DFT results

r2SCAN on r2SCAN+rVV10 geometries run on TiN(111) with a complete O monolayer at the would-be N positions and 1/3 ML of H bound to O, N atom (in C7H18NSi, which has no bond to the surface; bonded to H, 2 C and Si; donating an H bond to O) of reacted trimethyl(pyrrolidino)silane (turned into C7H18NSi (with H from the slab, with no bond to the surface)), adsorbed at an areal density of 1.08/nm² (remark: an idealized termination; other products may be lower; the hole is probably overscreened in this small cell; a charge-transfer final state, so the main line may lie higher) finished: net Bader charge of the core-ionized nitrogen atom, core-hole charge included = -1.30 e, adsorbate's uptake of Bader electrons in response to core ionisation (overstates the charge transfer) = 0.51
CCSD(T)//ωB97X-D3(BJ) run on gaseous Si(SH)2, name: bis(sulfanyl)silicon (remark: not checked against measurements) finished: IE_v = 9.09 eV, adiabatic IP = 8.72 eV, vertical electron affinity = 0.38 eV, adiabatic electron affinity (AEA) = 0.72 eV, anion vertical electron detachment energy (VEDE) = 1.31 eV
optB88-vdW//r2SCAN+rVV10 run on amorphous HfO2 with 6.7 OH/nm², reaction O-H* + MoCl5 → O-MoCl4* + HCl, 1.19 nm² supercell (remark: not checked against measurements; one patch of a glass that a learned potential made) finished: energy of the separated products relative to the separated reactants, with surface annealing = -2.00 eV
scalar-relativistic Hartree-Fock run on Li–Al pair (neutral atoms, isolated), lowest electronic state found, head-on collision, vs. center-of-mass energy (remark: not checked against measurements) finished: r_min(E = 1 eV) = 1.922 angstrom, r_min(E = 3 eV) = 1.585 angstrom, r_min(E = 10 eV) = 1.162 angstrom, r_min(E = 30 eV) = 0.837 angstrom, r_min(E = 100 eV) = 0.579 angstrom, r_min(E = 300 eV) = 0.3758 angstrom
r2SCAN run on amorphous phase of In-Ga-Zn-O with 5:1:3 cation stoichiometry, H on metal at an O vacancy holding two H (charge +2) (remark: such values missed their lab check, which had only other elements; a learned potential made the glass; some sites include a lasting rearrangement of the glass) finished: average absolute value of C_Q(²H) across 4 sites = 0.050 MHz, unsigned quadrupolar coupling C_Q of the ²H nucleus, lowest value among 4 sites = 0.044 MHz, max abs(C_Q) for ²H over 4 sites = 0.064 MHz, 1σ scatter of absolute ²H C_Q values over 4 sites = 0.009 MHz
r2SCAN+SOC + Boltzmann transport with a constant mean free path run on half-Heusler RuHfSb, relaxed using the r2SCAN functional (remark: not checked against measurements) finished: [ρ(B) − ρ(0)]/ρ(0) (orbital, B ⊥ J, mean of three axes, Bλ = 100 T nm) = 0.52 %, [ρ(B) − ρ(0)]/ρ(0) (orbital, B ⊥ J, mean of three axes, Bλ = 1000 T nm) = 20 %, longitudinal orbital MR ratio [ρ(B) − ρ(0)]/ρ(0) at Bℓ = 100 T nm, three-axis mean = 0.41 %, longitudinal orbital MR ratio [ρ(B) − ρ(0)]/ρ(0) at Bℓ = 1000 T nm, three-axis mean = 14 %
HSE06 (relaxed in HSE06) run on an interstitial O2 molecule in amorphous In-Ga oxide (In:Ga = 1:1), mean over sites beside voids (remark: a learned potential made the glass; not checked against measurements, and a related check on crystals missed) finished: effective U parameter (correlation energy) = 0.20 eV
HSE06 run on ZnO, complex formed by copper replacing zinc and nitrogen replacing oxygen, charge +2, spin 1, about Cs symmetry, nucleus: Cu with 2 O at 1.85 Å and 1 N at 1.87 Å, part of the defect, 1.87 Å from the atom with the most spin (remark: transition-metal guests' couplings missed their lab check; the orbital term is left out, and may be large) finished: axial hyperfine parameter b of copper-63 (A∥ = a_iso + 2b) = -112 MHz
optB88-vdW//r2SCAN+rVV10 run on amorphous SiO2 with 4.1 F per nm², reaction BuSH → SBu* + H* (by S-H scission, opening one of the surface's Si-O bonds; BuSH = butanethiol), 1.45 nm² cell (remark: r2SCAN+rVV10 missed its lab check on barriers; an unconfirmed saddle; one patch of a glass that a learned potential made; the slab has a lower form) finished: activation energy Ea referenced to the adsorbed state = 1.74 eV, ΔETS (vs. separated reactants) = 0.88 eV
scalar-relativistic CCSD(T) run on B–C pair (neutral atoms, isolated), lowest electronic state found, head-on collision, vs. center-of-mass energy (remark: not checked against measurements; less sure, as one determinant describes the pair poorly) finished: r_min(E = 30 eV) = 0.737 angstrom
rev-vdW-DF2 run on Ta in place of one Rh atom 0.7 Å below the stepped Rh(211) surface (remark: this method missed its lab check on pure metals) finished: E_sub (Ta replacing Rh, solid Ta and Rh as references) = -1.97 eV, segregation energy E_seg with respect to the same type of site at a depth of 4.5 Å (negative if this site is favoured) = -0.09 eV
optB88-vdW//r2SCAN+rVV10 run on amorphous WO3 with 4.1 OH per nm² (a model of tungsten's native oxide), reaction MoCp2H2 → MoH(C5H5)2* + H* (MoCp2H2 = bis(cyclopentadienyl)dihydridomolybdenum), 1.46 nm² cell (remark: r2SCAN+rVV10 missed its lab check on barriers; a higher saddle may lie on the way; an unconfirmed saddle; one patch of a glass that a learned potential made) finished: activation energy Ea referenced to the adsorbed state = 1.33 eV, ΔETS (vs. separated reactants) = -0.15 eV